First-principles data

Compound & Space group & System & Functional & Remark & Result \\
\hline
LaPtRhGe2 & P4/nmm & (100) surface, 8.5 Å film & DFT-PBEsol & - & surface energy 1.4 J/m² \\
CsNa2TaS4 & I-42m, #121 & - & TM & doubtful & hole mass (harmonic mean over directions) 2.062 m_e \\
Ag2SiSeTe2 & Cmc2_1, #36 & (010) face, t_film = 7.4 Å & DFT (LDA) & - & electron affinity 4.4 eV \\
Ba2N2At & C2/c, #15 & - & DFT-PBEsol & - & formation energy -1.1 eV per atom \\
FrK2NbO4 & I-42m, #121 & (100) face, t_film = 9.7 Å & DFT-HSE06 & - & mean distance to the nearest neighbour 2.185 Å; distance between the film's outermost nuclei 8.370 Å; shortest distance between two atoms 1.831 Å \\
In2SnO5 & Cmcm & Pb substituting for In, 1 in 8 & DFT (LDA) & doubtful: it includes the strain energy of another functional's geometry & substitution energy 2.0 eV \\
In2CrMnO6 & P1, #1 & neutral V_O center (site 1 of 6), supercell of 30 atoms & optB88-vdW & - & net spin moment of the cell 21 μB; largest spin moment on one atom 4.072 μB \\
BaGaAlSeS3 & Aem2, #39 & - & DD-r²SCANH & - & calculated band gap 4.2 eV \\
wolframite-type indium vanadate & P2/c, #13 & W_V center, site fraction 1/4 & DFT-r2SCAN & - & lattice constant a 4.750 Å; lattice constant b 5.678 Å; lattice constant c 5.007 Å; mean distance from the doped site to its 6 nearest neighbours 1.920 Å; change in volume per atom 2.405 % \\
CsRbLi2Cd2Te4 & C222, #21 & - & MS-PBEl & doubtful & hole mass (harmonic mean over directions) 0.561 m_e \\
Pt2AgSn4 & R-3m & Al substituting for Sn (4-fold site), 1 in 16 & r²SCAN+SOC & doubtful: it includes the strain energy of another functional's geometry & substitution energy -0.8 eV \\
La3Cr2N6 & I4/mmm, #139 & (101) face, t_film = 3.7 Å & DFT-HSE06 & doubtful: it includes the strain energy of another functional's geometry & surface energy 0.8 J/m² \\
Fe2Sn13 & P-1 & (001) surface, 15.7 Å film & DFT-PBEsol & - & mean distance to the nearest neighbour 2.598 Å; distance between the film's outermost nuclei 14.14 Å; shortest distance between two atoms 2.362 Å \\
Ti2TaRh3 & P4/mmm, #123 & neutral Ta_Rh center (next to 4 Rh, 4 Ta and 4 Ti), supercell of 24 atoms & DFT-r2SCAN & - & density of states within about 0.4 eV of the Fermi level 0.894 states/eV per atom \\
In3AlN3As & P3m1, #156 & S_As center, site fraction 1/4 & optB86b-vdW & doubtful: it includes the strain energy of another functional's geometry & substitution energy -1.8 eV \\
Ta6Nb5 & C2/m, #12 & neutral V_Ta center (site 3 of 3), Ta-rich limit, 33-atom supercell & DFT-PBEsol & - & formation energy 3.1 eV \\